First-principles data

We ran r2SCAN on r2SCAN+rVV10 geometries on a surface Zr atom (bonded to 6 O, and to O of the adsorbate; 1.3 Å below the adsorbate-free surface's top heavy atom) beside intact adsorbed iPrOH on clean m-ZrO<sub>2</sub>(-111) (coverage 0.75 × 10¹⁴ cm⁻²) and found that its Q<sub>Bader</sub> of Zr (ground state) is 2.65 e and its Bader charge on Zr in the core-hole state, including the charge of the hole is 2.70 e.